HSE06 predicts that Cs₂Rb₂TeHI (Imm2) has an average Rb nearest-neighbor distance of 2.920 Å.